Calculated properties

LDA (VWN)+SOC gives SnCu2Ca in R-3m (lattice parameters set to CaPd2Sn values) a density of states within about 0.2 eV of the Fermi energy of 0.244 states/eV per atom.
DFT (PBEsol) gives LaAl2Si2 in P-3m1 a density of states within about 0.2 eV of the Fermi energy of 0.387 states/eV per atom.
hybrid DFT (HSE06) predicts that Ta2Si in I4/mcm (-1.2% uniaxial strain along [100]) has a density of states within about 0.2 eV of the Fermi energy of 0.378 states/eV per atom, an E(ε) − E(0) of 1.925 meV atom⁻¹ and a longitudinal stress in uniaxial tension (+) or compression (−) of -2.965 GPa.
DFT (PBEsol) gives titanium arsenide in P6_3/mmc (2.5 GPa) a density of states within about 0.2 eV of the Fermi energy of 0.406 states/eV per atom.
LDA (VWN) predicts that WC-type HfS in P-6m2 (+2.4% biaxial strain in the (11-20) plane, other dimensions held) has a density of states within about 0.2 eV of the Fermi energy of 0.071 states/eV per atom.
WC predicts that Zn2Pt2LaSr in P-3m1 (remark: doubtful) has a density of states within about 0.2 eV of the Fermi energy of 0.610 states/eV per atom.
LDA (VWN) gives NiPdBaSi in R3m (lattice parameters set to BaPdNiGa values) a density of states within about 0.2 eV of the Fermi energy of 0.698 states/eV per atom and a mean magnitude of the group velocity on the Fermi surface of 4.493 10⁵ m/s.
PBEsol+SOC predicts that CoTa3 in P4/mmm has a density of states within about 0.2 eV of the Fermi energy of 0.946 states/eV per atom.